Calculated properties

Task: estimate the GGA-PBE result for Fe2WMoO8 (P2).
Answer: calculated band gap 0.00 eV

Task: estimate the GGA-PBE result for Y2Ga2AlInN6 (P1) (under biaxial strain of +0.8% in the (001) plane).
Answer: lattice constant a 6.098 Å, lattice constant b 8.114 Å, lattice constant c 8.022 Å, density 5.296 g/cm³, mean distance to the nearest neighbour 2.017 Å and shortest distance from Ga to its first shell of neighbours 1.937 Å

Experimentally, unstrained ZnSiO3 (ilmenite, R-3) has a density of 5.253 g/cm³ (X-ray density, powder X-ray diffraction).
Q: What does GGA-PBEsol give for ZnSiO3 (R32) (under biaxial strain of +2% in the (0001) plane)?
A: The lattice constant a is 5.015 Å, the lattice constant c is 12.64 Å, the density is 5.119 g/cm³, the mean distance to the nearest neighbour is 1.853 Å, the shortest distance from O to its first shell of neighbours is 1.804 Å and the longest distance from O to its first shell of neighbours is 1.970 Å.

Q: What does GGA-PBE give for ZrSi (Cmcm)?
A: The density of states within about 0.4 eV of the Fermi level is 0.427 states/eV per atom.

Task: estimate the GGA-PBE result for AgAsSe2 (P4/mmm).
Answer: density 6.617 g/cm³, mean distance to the nearest neighbour 2.729 Å, lattice constant a 3.958 Å, lattice constant c 5.458 Å and mean distance from the As site to its 6 nearest neighbours 2.776 Å

Task: estimate the revPBE result for CrIr3 (Pm-3m).
Answer: net magnetic moment 0.30 μB/atom

Task: estimate the HSE result for Bi2Mn2O3Se2 (I4/mmm) (+2% axial strain in the [100] direction) (remark: not the ground state).
Answer: largest spin moment on one atom 4.024 μB

Q: What does r²SCAN give for WMoTiSi3 (Amm2)?
A: The density of states within about 0.2 eV of the Fermi level is 0.135 states/eV per atom.